DFT results

Formula; Case; Theory; Remark; Quadrupole coupling C_Q of ¹⁷O [MHz]
a-InGaZnO4; "O atom (bonded to 2 Ga and 1 Zn; 3.63 Å from the defect) at interstitial H (charge -1; as a hydroxyl; nearest metals Ga at 2.5 Å, Ga at 2.7 Å, In at 2.8 Å, Ga at 3.2 Å and Zn at 3.2 Å)"; LAK on r2SCAN geometries; "such values missed their lab check; a learned potential made the glass; it may ionize in a larger cell; metals trap two of the electrons, and in HSE06 such forms are almost never as stable as charge +1; includes a lasting rearrangement of the glass"; 3.44